Simulation summary

Q: What does r2SCAN-D4//ωB97X-D3(BJ) give for the gas-phase dissociative ionization e⁻ + BMe(OH)2 → B(OH)2⁺ + CH3 + 2 e⁻ (remark: not checked against measurements)?
A: The 0 K thermochemical threshold energy is 11.06 eV.

Task: estimate the transition-state theory on rev-vdW-DF2//r2SCAN+rVV10 result for the reaction [C6H6N]* + RuCp2 → C5H5* + [C6H6N]Ru(C5H5) (RuCp2 = bis(cyclopentadienyl)ruthenium) at a full inhibitor layer of aniline (bound by aniline → C6H6N* + ½ H2; 5.4 per nm²), less one molecule per cell, on bare Cu(111) (1.48 nm² cell, gas at 10 Pa) (remark: not checked against measurements; a higher saddle may lie on the way; a lower path may exist; an inhibitor lifts off the surface, over an unknown barrier; from a constrained structure, not a true saddle; with estimated vibrations).
Answer: log10 of the first-order rate constant for reaction of the adsorbed species, in s⁻¹, at 250 °C -26.6

Task: estimate the r2SCAN+rVV10 result for a free-standing (-111) film of 2 cation layers cut from monoclinic (P21/c) ZrO2 (with 4 H2O taken up on each face per 44 Å² cell) (remark: not checked against measurements; some molecules are loosely bound and turn easily; sensitive to the arrangement of H; the k-mesh can miss a band edge).
Answer: VBM depth below the mean vacuum level of the two faces 5.62 eV, average electron affinity (EA) of the top and bottom surfaces 1.14 eV and calculated band-gap energy (counting any surface states) 4.48 eV

Q: What does PBE0-D3(BJ)//ωB97X-D3(BJ) give for the formation of the GaFBr⁺/Br⁻ ion pair in electron collisions with free GaFBr₂ molecules (remark: not checked against measurements)?
A: The 0 K thermochemical threshold energy is 8.68 eV.

Task: estimate the r2SCAN result for a single oxygen vacancy flanked by 2 N that substitute for 2 O, near the interface of amorphous HfO₂ on amorphous InGa₃Zn₂O₈ (0.2 Å into the amorphous HfO2 from interface 1) (remark: one site in one model; one charge is only metastable; the glass itself may hold the carrier; includes a wider rearrangement of the stack; a lower electronic state wasn't relaxed; the defect moves or rebonds away from this site; a nearby site is lower; a lower state of another sort isn't counted; the same calculation in HSE06 missed its lab check).
Answer: trap energy ET − EV for the +4/+3 transition, with respect to the a-InGa₃Zn₂O₈ valence band 0.39 eV

Q: What does r2SCAN+rVV10 on rescaled r2SCAN geometries give for the point defect Nᵢ in zirconium in P6₃/mmc, no. 194 (under 1 bar each of NH3 and H2, if no compound forms) (remark: the same calculation in r2SCAN missed its lab check on heats of solution; beyond the dilute limit, so only a formal value)?
A: The common logarithm of the equilibrium N-to-host atom ratio in solid solution at 100 °C is 50.2, the common logarithm of the equilibrium N-to-host atom ratio in solid solution at 400 °C is 28.4 and the common logarithm of the equilibrium N-to-host atom ratio in solid solution at 800 °C is 18.5.

Q: What does r2SCAN+rVV10 give for polar orthorhombic (Pca21) ZrO2 with Y on 6.25% of the cation sites and Nb on 6.25% of the cation sites ((001) film at +2% biaxial strain, one quasi-random Zr28Y2Nb2O64 cell)?
A: The effective number of nearest neighbors of O is 3.2 and the d_mean(O), bond length is 2.149 angstrom.

Task: estimate the ωB97M-V//ωB97X-D3(BJ) result for the electron-attachment-induced fragmentation of vapor-phase GeBr₃I into GeBr₃⁻ and neutral I (remark: not checked against measurements).
Answer: 0 K thermochemical threshold energy -1.56 eV

Task: estimate the HSE06-D3(BJ)//r2SCAN+rVV10 result for the etch step (*O)SiF3 + COF2(g) → *OCOF + SiF4(g) (COF2 breaking the last Si-O back bond; once the site has reacted with 2 HF) on α-cristobalite SiO2(101) with 4.9 F per nm² (1.63 nm² cell) (remark: not checked against measurements).
Answer: E_ads = E(surface + reactant) − E(surface) − E(reactant) -0.37 eV, net energy change from isolated reactants to isolated products -0.01 eV, ΔE_rxn (separated reactants → separated products, best site found) -0.16 eV and adsorbed product complex energy with respect to the isolated reactants -0.27 eV

Task: estimate the rev-vdW-DF2 result for SiBr₄* on Si-terminated TiSi(210) (cell axes b < c < a) (remark: this method missed its lab check on binding energies).
Answer: Gibbs adsorption energy within the harmonic approximation at 200 °C and 10 Pa 0.48 eV, Gibbs adsorption energy within the harmonic approximation at 300 °C and 10 Pa 0.73 eV and Gibbs adsorption energy within the harmonic approximation at 400 °C and 10 Pa 0.98 eV

Task: estimate the ωB97X-D3(BJ) result for gaseous SeMe(iPr) (name: isopropyl(methyl)selenium).
Answer: Hirshfeld charge of the selenium atom -0.02 e, total Hirshfeld charge of the methyl group 0.01 e and Hirshfeld (stockholder) charge of the propan-2-yl group 0.01 e

Q: What does harmonic transition-state theory on r2SCAN+rVV10//rev-vdW-DF2 give for HCOOH* → HCOO* + H* on Mo(110) precovered with 5.3 Cl/nm² (1.12 nm² cell) (remark: the same calculation in rev-vdW-DF2 missed its lab check on clean surfaces' barriers; the layer rearranges into a higher form than its reference, and a lower one may exist; the barrier may be too high, as the path starts above the reactants' lowest state)?
A: The log10 of the forward rate constant in s⁻¹ at 200 °C is 8.1, the log10 of the forward rate constant in s⁻¹ at 300 °C is 9.2, the log10 of the forward rate constant in s⁻¹ at 400 °C is 10.0 and the base-10 logarithm of the per-site reverse rate constant in s⁻¹ at 300 °C and unit coverages is -3.8.